Calculated properties

At the SevenNet-0 (machine-learned potential) level, the (11-20) 2H-gallium antimonide surface (film 10.7 angstroms in thickness) shows a γ_surf of 0.33 J/m². According to CHGNet 0.3.0 (machine-learned potential), the (1 0 0) facet of platinum nickel silicide PtNiSi₂ (space group Pmn2₁, #31) (film 7.0 angstroms in thickness) has a γ_surf of 0.91 J/m². According to PET-OMAD-S (machine-learned potential), the (1 0 0) facet of cobalt nickel silicide Co₂NiSi₆ (space group I4/mmm, #139) (film 3.8 angstroms in thickness) has a γ_surf of 1.79 J/m². At the PBEsol level, the (1 1 0) rock-salt strontium telluride surface (space group Fm-3m, #225) (film 9.4 angstroms in thickness) shows a γ_surf of 0.62 J/m². According to PBEsol, the (1 0 0) facet of Fe₃PtNi₂ intermetallic (space group C2/m, #12) (film 7.7 angstroms in thickness) has a γ_surf of 2.58 J/m². At the PET-MAD-S 1.6 (machine-learned potential) level, the (0 0 1) Mg₆SiSn₂ surface (space group Immm, #71) (film 21.0 angstroms in thickness) shows a γ_surf of 0.76 J/m². According to LDA, the (1 0 0) facet of LaPdGa₃ intermetallic (space group I-4m2, #119) (film 6.3 angstroms in thickness) has a γ_surf of 1.32 J/m². At the PBE level, the (0001) surface of alpha-Ga2O3 (space group R-3c) (9.1 Å film) shows a γ_surf of 0.90 J/m². At the LDA level, the (0 1 0) facet of titanium niobium silicide TiNbSi₂ (space group Cmmm, #65) (film 9.0 angstroms in thickness) (remark: doubtful: it includes the strain energy of another functional's geometry) shows a γ_surf of 1.55 J/m². According to PET-OMat-S (machine-learned potential), the (0 1 0) facet of Ca₂AgGa intermetallic (space group Amm2, #38) (film 4.1 angstroms in thickness) has a γ_surf of 0.60 J/m². At the PBEsol level, the (1 1 0) δ-titanium nitride surface (film 9.0 angstroms in thickness) (remark: doubtful: it includes the strain energy of another functional's geometry) shows a γ_surf of 2.91 J/m². According to PBE, the (1 1 0) zinc-blende indium nitride surface (film 8.9 angstroms in thickness) has a γ_surf of 1.27 J/m². At the MACE-MPA-0 (machine-learned potential) level, the (11-20) ordered Cd₀.₅Zn₀.₅O surface (space group P3m1, #156) (film 6.8 angstroms in thickness) shows a γ_surf of 0.61 J/m². According to WC, the (0 1 0) facet of titanium monosilicide (TiSi) (space group Cmmm, #65) (film 16.4 angstroms in thickness) (remark: doubtful: it includes the strain energy of another functional's geometry) has a γ_surf of 1.43 J/m². At the RPBE level, the (1 1 0) facet of titanium orthosilicate (TiSiO₄) (space group I4₁md, #109) (film 4.4 angstroms in thickness) (remark: doubtful: it includes the strain energy of another functional's geometry) shows a γ_surf of 0.23 J/m². At the LDA level, the (11-20) surface of hcp Ir (space group P63/mmc) (5.5 Å film) (remark: doubtful: it includes the strain energy of another functional's geometry) shows a γ_surf of 3.72 J/m².